DFT results

- Bi3Cd4Na2K2As [I4mm, No. 107]: PET-OMat-S (machine-learned potential) transverse speed of sound in a polycrystal 0.822 km/s, elastic Debye temperature 87.38 K
- K2FBr [R-3m, No. 166]: DFT (PBEsol) formation energy -2.22 eV/atom
- Sr2CaZn3 [P4/mmm]: DFT (r2SCAN) density of states within about 0.2 eV of the Fermi level 0.691 states/eV per atom, Drude plasma energy (mean over directions) 5.014 eV, Drude plasma energy (in the basal plane) 5.233 eV, Drude plasma energy (along c) 4.545 eV, resistivity times mean free path, ρλ (mean over directions) 13.61 10⁻¹⁶ Ω m², resistivity times mean free path, ρλ (in the basal plane) 12.34 10⁻¹⁶ Ω m²
- TiIrRhCd [F-43m]: vdW-DF3-opt2 formation energy -0.48 eV/atom
- Ca2PoTe [P4/mmm, No. 123]: PBEsol+SOC volume 32.5 Å³/atom
- SnFr2Cl4 [I4/mmm, No. 139]: BLYP+SOC formation energy -1.62 eV/atom
- ScIrGa2 [Cmcm], at 4.5 GPa: HISS (remark: without LO-TO splitting) highest zone-center phonon 253 cm-1
- ordered Na0.5K0.5H [R3m, No. 160]: MS2 formation energy -0.20 eV/atom
- CuRuMo2 [Fm-3m, No. 225]: DFT (r2SCAN) volume 14.3 Å³/atom
- RuPt2Al3 [P4/mmm]: DFT (LDA) volume 13.6 Å³/atom
- ordered Rb0.6Li0.4I [Immm, No. 71]: DFT (PBEsol) formation energy -1.53 eV/atom
- Co4IrMn [F-43m, No. 216]: DFT (LDA) density of states within about 0.2 eV of the Fermi level 1.069 states/eV per atom, spin polarisation near the Fermi level -43.36 %, largest spin moment on one atom 3.165 μB
- B4PBiSb2 [R3m, No. 160]: rSCAN volume 17.1 Å³/atom
- La3BiSe3 [C2/m]: hybrid DFT (HSE06) calculated smallest direct gap 1.486 eV
- cubic BAs [F-43m], +5.4% shear strain between [110] and [001]: DFT (r2SCAN) mean distance to the nearest neighbour 2.039 Å, shortest distance from As to its first shell of neighbours 2.039 Å, longest distance from As to its first shell of neighbours 2.110 Å
- Y2MgF8 [C2/m, No. 12], ε_[010] = -1.5%, uniaxial: PET-OMat-S (machine-learned potential) volume 13.3 Å³/atom
- ScPSe3 [P21/m]: DFT (PBEsol) transverse speed of sound in a polycrystal 1.943 km/s, elastic Debye temperature 229.5 K
- In2SeBr4 [I4/mmm, No. 139]: DFT (PBEsol) volume 32.7 Å³/atom
- Pd2Se2IBr3 [Pm, No. 6], at the lattice parameters of Pd2Te2IBr3: HISS+SOC calculated smallest direct gap 0.879 eV
- ordered Mg0.5Zn0.5O [R3m, No. 160]: WC electron effective mass 0.24 m_e
- ordered Ge0.125Si0.875 [Cm, No. 8], -2.4% (001) biaxial strain, out-of-plane dimension fixed: DFT (PBEsol) lowest optical phonon at the zone centre (negative if imaginary) 76.51 cm⁻¹
- Ni4Co [Immm, No. 71]: MEAM (force field) volume 11.0 Å³/atom
- InAuNi [Imma, No. 74], ε_[010] = +2%, uniaxial: DFT (r2SCAN) lowest optical phonon at the zone centre (negative if imaginary) 19.79 cm⁻¹
- Ga4InP4Sb [Cm, No. 8]: N12 (remark: doubtful) hole mass (harmonic mean over directions) 0.304 m_e